DFT results

low-density amorphous InGaZnO4 (5.24 g/cm³), O atom (neighbours Ga at 1.81 Å (which has 4 O), Zn at 1.99 Å (3 O), In at 2.11 Å (5 O); 3.18 Å from the defect) at an O vacancy holding one H (charge 0; as H on metal; the missing O was bonded to 1 Ga and 2 Zn; nearest metals Ga at 1.7 Å, Zn at 1.8 Å, Zn at 1.8 Å, In at 3.1 Å and Zn at 3.5 Å) by r2SCAN meta-GGA (remark: a learned potential made the glass; it may ionize in a larger cell; this form is never the stable one in HSE06) => net s spin on the atom (in its PAW sphere) 0.007 electrons, net p spin on the atom (in its PAW sphere) 0.041 electrons
P42/nmc-phase ZrO2(100) slab between two Ti-terminated TiN(111) contacts held at the same potential, 8 cation planes thick, clamped to the polar phase's lattice, pseudocubic indices, fourfold axis in the plane along the polar phase's long axis, rock-salt TiN strained to fit the film, abrupt single-domain model, at the narrower of its two interfaces by r2SCAN+rVV10 (remark: not checked against measurements) => areal density of contacts from the film's O to the electrode's Ti 22.5 per nm², shortest length of contacts from the film's O to the electrode's Ti 2.09 Å, mean length of contacts from the film's O to the electrode's Ti 2.17 Å, areal density of contacts from the film's Zr to the electrode's Ti 26.3 per nm², shortest length of contacts from the film's Zr to the electrode's Ti 2.86 Å, mean length of contacts from the film's Zr to the electrode's Ti 3.35 Å
cubic diamond (C), diffusion of interstitial Au, path: the lowest for long-range travel, charge +1 by r2SCAN meta-GGA (remark: this method missed its lab check) => migration volume (positive if pressure raises the barrier) 0.7 Å³, slope of the migration barrier with tensile biaxial strain in the (001) plane (minimum over orientations) -149 meV/%, slope of the migration barrier with tensile biaxial strain in the (001) plane (maximum over orientations) 154 meV/%, slope of the migration barrier with tensile strain under uniaxial stress along [110] (minimum over orientations) -161 meV/%, slope of the migration barrier with tensile strain under uniaxial stress along [110] (maximum over orientations) 313 meV/%
amorphous Ta2O5 network, one Ar atom, one amorphous cell, at its Ta5O5 ring bottleneck, nearest atom 1.35 Å from the center in the gas-free matrix, minimum penetrant–matrix distance Ar–O 2.48 Å by r2SCAN on r2SCAN+rVV10 geometries (remark: not checked against measurements; a learned potential made the glass; bonds of the glass change) => barrier to permeation (highest point of the easiest path through the glass, relative to the free gas) 3.88 eV, barrier to diffusion (highest point of the easiest path through the glass, relative to the lowest site) 3.94 eV
amorphous mixed oxide of indium, gallium and zinc in the atomic proportions 4:1:1, O atom (bonded to 2 In, 1 Ga and 1 Zn; 2.58 Å from the defect) at interstitial H (charge -1; as H on metal; nearest metals Zn at 1.7 Å, In at 2.1 Å, Ga at 2.2 Å, In at 3.2 Å and In at 3.7 Å) by r2SCAN meta-GGA (remark: not checked against measurements; a learned potential made the glass; usually not the lowest form at this charge; includes a lasting rearrangement of the glass; without the cell's charged background, about 0.2 eV higher per unit of positive charge; with the core hole its sign may differ) => initial-state O 1s binding-energy shift (relative to its element's mean in the defect-free film) 0.43 eV, initial-state O 1s binding-energy shift (relative to the same atom without the defect) 0.06 eV
gas-phase reaction cyclo[CH(CH3)CH2CH2CH2CH2] → cyclo[CH2CH2CH2CH2CH] + CH3 by a collision-limit estimate on ωB97M-V//PBE0-D3(BJ) with Lindemann falloff (remark: not checked against measurements) => log10 of an upper bound on the rate constant in s⁻¹ (300 °C, in 100 Pa of N2) -13.8
perovskite BaTiO3 with 1 Sc for Ti and 1 Ta for Ti in 8 formula units, lowest arrangement found, stress-free, space group Cm, pseudocubic axes a ≤ b ≤ c by r2SCAN+rVV10 (remark: not checked against measurements) => lattice constant a 4.017 Å, lattice constant b 4.017 Å, lattice constant c 4.071 Å, volume per formula unit 65.69 Å³, mean bond angle at the anions that join octahedra 173.7 degrees, largest deviation of a cell angle from 90° 0.1 degrees
amorphous SiO2 surface bearing 4.1 OH per square nanometer, etch step (*O)SiCl3 + HF(g) → *OH + SiCl3F(g) (HF breaking the last Si-O back bond; once the site has reacted with 2 HCl), attack on the 1.61 Å bond of the Si with pre-reaction bonds to O (1.61 Å) and Cl (2.01, 2.03, 2.04 Å), in a cell of 1.45 nm² by r2SCAN+rVV10 (remark: one patch of a glass that a learned potential made; one site of one small amorphous model; the surface is metastable, as it has a lower form) => length of the new O-H bond in the product 0.98 Å
rutile TiO2 with 1 Si for Ti in 8 formula units, (101) film clamped to the lattice of RuO2, space group P-1, the ideal rutile cell's axes, single domain at 0 K and fixed strain by r2SCAN+rVV10 with PBEsol's Born charges and ε∞ (remark: this method missed its lab check; undoped rutile TiO2 comes out much too soft) => mean static permittivity 95.5, static permittivity normal to the film 108, static permittivity along a 91.2, static permittivity along b 78.4, static permittivity along c 117
loss of one H atom from adsorbed AlH3Br to the surface, forming AlH2Br* and H*, on Al-terminated Al3Ta(110) by r2SCAN+rVV10//rev-vdW-DF2 (remark: this method puts whole depositions too far uphill) => reaction energy (each species adsorbed separately) 0.12 eV
CHOH adsorbed on Mo(110) with an O precoverage of 6.2 nm⁻², surface cell area 1.12 nm² by rev-vdW-DF2 (remark: this method missed its lab check on clean surfaces; an adsorbed state may be short-lived) => change in adsorption energy from the clean surface (positive if weaker) 0.24 eV
alpha-Al2O3 (R-3c), Mo on Al's site, neutral, 3 unpaired electrons, 1e20 defects/cm³ by PBEsol (partly with r2SCAN force constants) + T-matrix and Boltzmann transport (remark: the same calculation in r2SCAN missed its lab check; leaves out scattering by the defect's spin or reorientation) => mean phonon-defect scattering rate (2 THz) 0.99 ns⁻¹, mean phonon-defect scattering rate (3 THz) 6.6 ns⁻¹, mean phonon-defect scattering rate (4 THz) 36 ns⁻¹, mean phonon-defect scattering rate (6 THz) 190 ns⁻¹, mean phonon-defect scattering rate (8 THz) 100 ns⁻¹, mean phonon-defect scattering rate (12 THz) 110 ns⁻¹
(Sc, Cl) co-doped anatase TiO2 (2 Sc_Ti + 2 Cl_O in 8 f.u.), most stable configuration found, fully relaxed cell, P1 symmetry by DD-PBE0 on r2SCAN+rVV10 geometries (remark: not checked against measurements) => calculated band gap 4.31 eV
anatase TiO2 with 1 La for Ti and 1 interstitial H in 16 formula units, lowest arrangement found, stress-free, space group Pm by r2SCAN+rVV10 (remark: not checked against measurements) => share of O in the valence band edge 0.96, share of Ti in the conduction band edge 0.96
adsorbed CH3CH2C on Al-terminated θ-CuAl2(001) by optB88-vdW//rev-vdW-DF2 (remark: the same calculation in rev-vdW-DF2 missed its lab check) => formation energy (against CH4(g) and H2(g)) 1.90 eV
β-Ga2O3 (C2/m), Al on Ga's site, on the 4i site with 4 O neighbours at a mean 1.85 Å by DD-RSH-CAM (remark: this charge state isn't settled) => distance from the Al atom to its nearest neighbour, O (charge +2) 1.69 Å, displacement of the Al atom from the lattice site (charge +2) 0.42 Å, distance from the Al atom to its nearest neighbour, O (charge +1) 1.73 Å, displacement of the Al atom from the lattice site (charge +1) 0.23 Å, distance from the Al atom to its nearest neighbour, O (charge 0) 1.76 Å, displacement of the Al atom from the lattice site (charge 0) 0.01 Å
W on the Sc sublattice at the Σ5 (210)[001] symmetric tilt GB of Cu3Au-type Al3Sc, area per solute atom of 1.12 nm² by DFT (PBEsol) (remark: not checked against measurements) => segregation energy from a substitutional site in bulk Al3Sc (negative if bound) (most stable site) -0.40 eV
zinc-blende GaSb, Sn substituting for Ga, 1×10²⁰ cm⁻³ of defects in the +1 charge state, neglecting phonon-carrier scattering by r2SCAN + T-matrix and Boltzmann transport (remark: this method missed its lab check on dopants that give free carriers; the defect's scattering is probably a little low) => reduction of the lattice thermal conductivity at 300 K 20 %, added thermal resistivity at 300 K 6.9 m K/kW
monoclinic P21/c phase of HfO2 with 6.25% substitutional W on the cation sublattice, compensated by vacancies on 3.12% of the same sublattice, zero pressure, one Hf29W2O64 SQS by HSE06 on r2SCAN+rVV10 geometries (remark: not checked against measurements) => calculated band gap (counting any defect levels) 3.81 eV
isolated neutral Ta–Ir atom pair, lowest electronic state found, head-on collision, vs. center-of-mass energy by scalar-relativistic r2SCAN (remark: not checked against measurements; lacks spin-orbit coupling, which matters here) => distance of closest approach (at 1 eV) 1.688 Å, distance of closest approach (at 3 eV) 1.651 Å, distance of closest approach (at 10 eV) 1.557 Å, distance of closest approach (at 30 eV) 1.410 Å, distance of closest approach (at 100 eV) 1.197 Å
the reactant complex of the gas-phase protolysis TiF4 + H2O2 → Ti(OOH)F3 + HF, singlet by PW6B95-D3(BJ)//ωB97X-D3(BJ) (remark: not checked against measurements) => enthalpy at 298 K relative to the separated reactants -42.8 kJ/mol
CH3CH(CH3)OH* on Al-terminated Al3Ti(110) by r2SCAN+rVV10//rev-vdW-DF2 (remark: the same calculation in rev-vdW-DF2 missed its lab check) => adsorption energy (negative if bound) -0.92 eV, formation energy (against CH4(g), H2O(g) and H2(g)) 1.45 eV
gas-phase reaction Al(dmap)(CH3)2 → Al(CH3N(CH3)CH2CH(CH2)O)(CH3) + CH4, dmap: 1-dimethylamino-2-propoxide by r2SCAN+rVV10//PBE0-D3(BJ) (remark: the same calculation in ωB97M-V missed its lab check on main-group barriers) => activation enthalpy at 298 K (one step) 258.4 kJ/mol
interstitial Tl in organosilicate glass (SiCOH) with CH2 making up a quarter of the inter-silicon bridges, charge q = +3, EF − E_VBM = Eg/2, mean of the per-cell minimum-energy sites by HSE06 on r2SCAN geometries (remark: not checked against measurements; the glass is a bond-switching model) => solution energy (against a free Tl atom) 3.81 eV